Simulation summary

PBEsol+DMFT run on trigonal W₂Mo₂SeTe₇ (P3m1, No. 156) finished: largest paramagnetic-state d-shell local moment at long times = 0.020 μ_B, max. d-shell μ_inst = 1.795 μ_B
PBEsol+DMFT run on triclinic MnAu₂Ag₆ (P-1, No. 2) finished: largest paramagnetic-state d-shell local moment at long times = 3.832 μ_B, max. d-shell μ_inst = 3.908 μ_B
PBEsol+DMFT run on tetragonal TiMnSb (P4/nmm, No. 129) finished: largest paramagnetic-state d-shell local moment at long times = 0.300 μ_B, max. d-shell μ_inst = 1.969 μ_B, quasiparticle mass renormalization = 1.370
PBEsol+DMFT run on orthorhombic MoSi₃C₄ (Pmm2, No. 25), Pm ordering finished: largest paramagnetic-state d-shell local moment at long times = 0.397 μ_B, max. d-shell μ_inst = 1.800 μ_B, quasiparticle mass renormalization = 1.310